When the Vac<sub>Al</sub>–Hf<sub>Al</sub> complex in 2H-AlN (charge state -1, total spin 1/2, approximate point group C1) is calculated with HSE06, the total net spin on aluminum atoms is 0.01 electrons, the total net spin on hafnium atoms is 0.00 electrons and the total net spin on nitrogen atoms is 0.99 electrons.